Li$_{6}$Co$_{3}$I$_{14}$ (No. 2)
functional: r²SCAN+rVV10
volume: 29.2 Å³ per atom